Calculated properties

Rh2O3(III)-type indium oxide (001) surface, terminated by O over In and O, from the bulk band edges by HSE06 → ionization potential 7.02 eV; vs experimental value: In2O3 (Ia-3): ionisation energy 8.15 eV
beta-silicon nitride, P in an interstitial position (P$_\text{i}$) by HSE06 (remark: further charges may be stable) → (3+/2+) charge transition level above the VBM 0.38 eV, (3+/2+) charge transition level below the CBM 5.39 eV, (2+/1+) charge transition level above the VBM 1.42 eV, (2+/1+) charge transition level below the CBM 4.35 eV, (1+/0) charge transition level above the VBM 2.15 eV, (1+/0) charge transition level below the CBM 3.62 eV
MnMgSe$_2$ (001) surface in No. 115, terminated by a half-occupied layer of Mn over Se by r²SCAN+rVV10 → site-projected magnetic moment of the outermost Mn atoms 4.20 Bohr magnetons
MgTe$_{0.104}$Se$_{0.896}$ in No. 186, statistically disordered mixed crystal by HSE06 → calculated band gap in the presence of spin-orbit coupling 3.18 eV
Al$_4$Sr$_3$O$_9$ (100) surface in No. 2, terminated by O over Sr by r²SCAN → E − E$_{VBM}$ of occupied surface states 0.31 eV, depth of empty surface states below the conduction band minimum 0.37 eV, mean in-plane tensile surface stress 0.5 N/m
chalcopyrite CuBS$_2$, S-site N (N$_\text{S}$) by HSE06 (remark: further charges may be stable) → (0/1−) charge transition level above the VBM 0.34 eV, (0/1−) charge transition level below the CBM 2.42 eV
Ti$_5$Pb$_5$O$_{14}$ in No. 1, H in an interstitial position (H$_\text{i}$), in the growth limit that most favours this defect by r²SCAN with HSE06 band edges (remark: further charges may be stable) → formation energy for E$_F$ in the middle of the band gap 0.21 eV
AlAgSiSe$_4$ in No. 82, Si on the Al site (Si$_\text{Al}$) by r²SCAN+rVV10 with HSE06 band edges (remark: further charges may be stable) → FWHM at room temperature of the luminescence from hole capture by a centre of charge -1 0.41 eV
silver bismuth sulfide in No. 166, vacant Ag site (Vac$_\text{Ag}$), in the growth limit that most favours this defect by r²SCAN with HSE06 band edges → formation energy for E$_F$ in the middle of the band gap -0.12 eV
TmNi4Cd in F-43m, No. 216, (110) surface, outermost layer half a layer of Ni, subsurface TmNi2Cd by r²SCAN → work function Φ 4.11 eV
Cu$_2$Hg$_{0.75}$Mn$_{0.25}$SnS$_4$ in No. 121, statistically disordered mixed crystal by r²SCAN → cell volume per atom 21.1 Å^3/atom
CdI2-type hafnium disulfide, S-site O (O$_\text{S}$), in the growth limit that most favours this defect by r²SCAN+rVV10 with HSE06 band edges → formation energy for E$_F$ in the middle of the band gap 0.56 eV
Ga$_2$RuNi (111) surface in No. 123, terminated by Ga2RuNi over Ga2RuNi by r²SCAN → mean in-plane tensile surface stress 4.4 N/m
GeSe$_{1.875}$O$_{0.125}$ in No. 122, statistically disordered mixed crystal by HSE06 (remark: The cell didn't keep the structure that is given, since its atoms moved up to 0.9 Å from their sites, so its values are those of a distorted form) → calculated band gap in the presence of spin-orbit coupling 2.38 eV, calculated smallest direct band-gap energy E$_g$,dir 2.64 eV
Bi$_2$Ca$_2$O$_2$S$_3$ (10$\bar{1}$) surface in No. 12, terminated by Ca over O by r²SCAN → surface energy γ 0.45 J/m2
Pt$_{0.5}$Pd$_{0.5}$S in No. 84, statistically disordered mixed crystal by HSE06 → calculated band gap 1.01 eV
K4ZnAs2 in R-3m, no. 166, oxygen atom occupying an arsenic lattice site, growth conditions giving the lowest defect formation energy by r²SCAN+rVV10 with HSE06 band edges (remark: further charges may be stable) → formation energy for E$_F$ in the middle of the band gap 0.47 eV
AgBaSF in No. 129, vacant S site (Vac$_\text{S}$) by HSE06 (remark: further charges may be stable) → (2+/0) charge transition level above the VBM 0.95 eV, (2+/0) charge transition level below the CBM 1.58 eV
barium zirconate in No. 140, Zr on the Ba site (Zr$_\text{Ba}$) by HSE06 (remark: further charges may be stable) → (2+/1+) charge transition level above the VBM 3.99 eV, (2+/1+) charge transition level below the CBM 0.71 eV
PaOSeCl in R3m by r²SCAN+rVV10 → geometric thickness of one layer (without vdW radii) 3.83 Å, relaxation strain of the exfoliated layer 0.0 %, bulk layer spacing d 6.83 Å, shortest interatomic distance between layers 3.73 Å
Sr$_2$BaO$_3$ in No. 164, O-site N (N$_\text{O}$), Wyckoff position 2d (1/3, 2/3, 0.82) by HSE06 → (0/1−) charge transition level above the VBM 2.52 eV, (0/1−) charge transition level below the CBM 1.64 eV
rutile tin dioxide in No. 136, Sn-site Li (Li$_\text{Sn}$) by DD-RSH-CAM (remark: further charges may be stable) → (1−/2−) charge transition level above the VBM 2.93 eV, (1−/2−) charge transition level below the CBM 1.21 eV, (2−/3−) charge transition level above the VBM 3.19 eV, (2−/3−) charge transition level below the CBM 0.96 eV
tuite (tricalcium phosphate), (10$\bar{1}$1) face, terminated by a half-occupied layer of Ca over Ca and O by r²SCAN → perpendicular relaxation of the outermost calcium atoms away from the slab's central plane -0.58 Å
ScI3 in R-3, Al on Sc's site, in the growth that favours it most by r²SCAN+rVV10 with HSE06 band edges → formation energy for E$_F$ in the middle of the band gap 0.47 eV